DFT results

When an ordered monolayer of the alkyne C10H18 (R-C≡CH → RCC* + ½ H2, R = octyl) on bare Cu(100) is calculated with r²SCAN+rVV10 on rev-vdW-DF2 geometries (remark: not checked against measurements; a small difference, which magnifies errors), the energy change per molecule added on taking the packing density from 3.94 to 4.51 per nm² (negative if energy is released) is -1.3 eV and the energy change per molecule added on taking the packing density from 4.51 to 5.26 per nm² (negative if energy is released) is -1.7 eV.